{"compound": "rhombohedral HfNb2Ta2", "space_group": "R-3m", "method": "r2SCAN+SOC", "density of states N(E) averaged over approximately EF ± 0.2 eV [states/eV per atom]": 1.300}
{"compound": "B11 AuTi", "space_group": "P4/nmm", "system": "Pd_{Ti}, sublattice concentration 1/16", "method": "r²SCAN", "density of states N(E) averaged over approximately EF ± 0.4 eV [states/eV per atom]": 0.652}